compound & space group & system & functional & N(E) within ~0.4 eV of E$_{F}$ [states/eV per atom] \\
\hline
Si7C4Ge3 & P1 & neutral Si vacancy (site 5 of 7), 28-atom cell & DFT-PBEsol & 0.163 \\
trigonal AlLa$_{2}$Pd$_{6}$ & P$\bar{3}$m1 & - & DFT-PBEsol & 0.297 \\